Computed values

crystal & case & functional & remark & IR band intensity per simulation cell (electric field along the surface normal) [km/mol] \\
\hline
clean, 2×1-reconstructed (001) face of silicon & band of the rock of SiH2 bonded to C and Ge (mixed with the rock of CH3 bonded to Si; one mode per cell) at the reacting site after the step SiH3CH3(g) → SiH2CH3* + H* (at neighbouring atoms of two dimers in one row (bare Ge and bare Ge)), cell area 2.4 nm² & PBEsol & not checked against measurements; the product may have lower forms & 0.0 \\